Simulation summary

Task: estimate the r2SCAN result for RbSbBF7 [P213, no. 198].
Answer: formation energy -2.93 eV per atom

Q: What does r2SCAN give for PbPtSe [P213]?
A: The formation energy is -0.46 eV per atom.

Task: estimate the r2SCAN result for Ba2SnB2O6 [C2/m, no. 12].
Answer: formation energy -2.58 eV per atom

Task: estimate the PBEsol result for NaYC2N4 [R-3m, no. 166].
Answer: formation energy -0.69 eV per atom

As measured, ZrBr4 (Pa-3) has a formation enthalpy of -761 kJ/mol (298 K).
Q: What does HSE06+D3 give for ZrBr4 [P2/c, no. 13]?
A: The formation energy is -1.51 eV per atom.

Q: What does r2SCAN+rVV10 give for SnSrS2 [Pm, no. 6]?
A: The formation energy is -1.50 eV per atom.

Experimentally, CuSe (P63/mmc) has a formation enthalpy of -39.5 kJ/mol (298 K).
Q: What does r2SCAN give for CuSe [P63mc, no. 186]?
A: The formation energy is -0.17 eV per atom.

Task: estimate the r2SCAN+rVV10 result for OsBa2H6 [Fm-3m, no. 225].
Answer: formation energy -0.65 eV per atom

Q: What does r2SCAN give for Sc3ErO6 [I212121, no. 24] (no spin)?
A: The formation energy is -3.88 eV per atom.

Q: What does PBE give for CoMnLuB2 [I-4m2, no. 119]?
A: The formation energy is -0.48 eV per atom.

Task: estimate the r2SCAN result for RhTe2 [Pnma, no. 62].
Answer: formation energy -0.44 eV per atom

Q: What does r2SCAN give for ilmenite-type LiAsO3 [R-3]?
A: The formation energy is -1.72 eV per atom.